PBE predicts that L12 Pt3In (Pm-3m) (remark: doubtful: it includes the strain energy of another functional's geometry) has a formation enthalpy of -0.33 eV per atom. PBEsol predicts that trigonal Ga2AlPAs2 (P3m1, no. 156) (+1.5% biaxial strain parallel to (11-20), zero out-of-plane strain) (remark: doubtful) has a static dielectric constant of 14.0.